compound	case	method	remark	most stable coverage by energy per molecule (among 3.81, 4.36 and 5.09) [molecules/nm²]
pristine Pd(111)	ordered monolayer of the phosphonic acid C6H7O3P (R-PO(OH)2 → RPO3H* + ½ H2, R = phenyl)	r²SCAN+rVV10 on rev-vdW-DF2 geometries	this kind of calculation missed its lab check; r2SCAN+rVV10's magnetism here may be an artefact; at one density or more, without spin, though the layer may be magnetic	3.81